Simulation summary

Calculations on the initial uptake of tricarbonyl(2,3-dimethylbutadiene)ruthenium with no inhibitor on clean Ru(0001) surface versus an a-TiO2 surface with 4.1 OH groups per nm² (precursor partial pressure 10 Pa) with transition-state theory on rev-vdW-DF2//r2SCAN+rVV10 (no better than guessing on published processes) (remark: this method missed its lab check on sticking probabilities; first steps on ideal surfaces, not a film's selectivity; one patch of a glass that a learned potential made; the limits are for a further step that takes 1 s or no time; this approach missed its lab check on selectivity; uptake on Ru(0001) may be too high) yield a lower limit of log10 of the uptake rate on Ru(0001) over that on TiO2 (150 °C) of 5.0, a lower limit of log10 of the uptake rate on Ru(0001) over that on TiO2 (250 °C) of 5.1, a lower limit of log10 of the uptake rate on Ru(0001) over that on TiO2 (350 °C) of 5.2, a upper limit of log10 of the uptake rate on Ru(0001) over that on TiO2 (150 °C) of 15.0, a upper limit of log10 of the uptake rate on Ru(0001) over that on TiO2 (250 °C) of 14.7 and a upper limit of log10 of the uptake rate on Ru(0001) over that on TiO2 (350 °C) of 13.2.